Simulation summary

Calculations on InAlP2 (P-4m2) with C replacing 3.12% of the P atoms, i.e. 6.8×10²⁰ C atoms per cm³ (ordered alloy, periodic array of neutral dopants, at the undoped r2SCAN lattice, no spin-orbit coupling) with TASK on r2SCAN geometries (remark: not checked against measurements) yield a height of the conduction valley at 0.21 of the Γ-to-Z distance above the conduction band minimum in the pristine host of 0.113 eV, a doping-induced change in the energy of the electron valley at 0.21 along the Γ→Z line above the conduction band edge of -0.025 eV, an EC,R − E_CBM (undoped host) of 0.117 eV and a change on doping of the conduction-band valley energy at R relative to EC of -0.043 eV.